| Crystal | Symmetry | Functional | Surface energy [J/m^2] |
|---|---|---|---|
| monoclinic lanthanum rhodium carbide La3RhC4(001) slab | C2/m, No. 12 | r²SCAN+rVV10 | 1.2 |
| monoclinic lithium scandium zirconium nitride Li2Sc3Zr5N9(010) slab | Pm, No. 6 | DFT-r2SCAN | 1.3 |